{"compound": "gas-phase dissociative ionization e⁻ + MeOCH2CH2OMe → CH3OCH2CH2OCH2 + H⁺ + 2 e⁻", "system": "parent molecule: 1,2-dimethoxyethane", "method": "PBE0-D3(BJ)//ωB97X-D3(BJ)", "thermochemical threshold energy at 0 K [eV]": 17.56}
{"compound": "the gas-phase dissociative electron attachment e⁻ + MoO2ClBr → MoOClBr + O⁻", "method": "PBE0-D3(BJ)//ωB97X-D3(BJ)", "remark": "not checked against measurements", "thermochemical threshold energy at 0 K [eV]": 4.48}
{"compound": "β-silicon nitride", "space_group": "P63/m, no. 176", "system": "Ti_{Si} center, neutral", "method": "HSE", "remark": "its small supercell probably lowers the symmetry", "on-site force constant of Ti (softest direction) [eV/Å²]": 28.0, "on-site force constant of Ti (intermediate direction) [eV/Å²]": 32.9, "on-site force constant of Ti (stiffest direction) [eV/Å²]": 39.4}
{"compound": "gas-phase reaction N2H4 → 2 NH2", "method": "r²SCAN+rVV10//PBE0-D3(BJ)", "remark": "not checked against measurements", "reaction enthalpy at 298 K [kJ/mol]": 248.3}
{"compound": "subsurface interstitial C under the Si-terminated TaSi2(10-12) surface", "system": "1.0 C atoms/nm², most stable site 2.15 to 4.3 Å deep", "method": "r²SCAN+rVV10 on rescaled rev-vdW-DF2 geometries", "remark": "the same calculation in rev-vdW-DF2 missed its lab check on pure metals", "absorption energy (C taken from gaseous CH4 minus 2 H2, negative if exothermic) [eV]": 4.47, "energy relative to C on the surface [eV]": 2.39}
{"compound": "monoclinic zirconium dioxide", "system": "H_{i}–Mg_{Zr} pair, charge -1, atom: O with 3 Zr at 2.10 to 2.24 Å and 1 Mg at 2.14 Å, 2.1 Å from the defect", "method": "r²SCAN", "Bader charge of O (ground state) [e]": -1.39, "change in the Bader charge of O (from the perfect crystal) [e]": -0.03}
{"compound": "the gas-phase ligand exchange ZrCl4 + Si2H6 → ZrHCl3 + SiH3SiH2Cl", "method": "PBE0-D3(BJ)//ωB97X-D3(BJ)", "remark": "not checked against measurements", "reaction enthalpy at 298 K [kJ/mol]": 115.5}
{"compound": "e + Ni(OH)2 → OH + Ni(OH)+ + 2e (dissociative ionization, gas phase)", "method": "B2GP-PLYP-D3(BJ)//ωB97X-D3(BJ)", "remark": "not checked against measurements", "thermochemical threshold energy at 0 K [eV]": 12.49}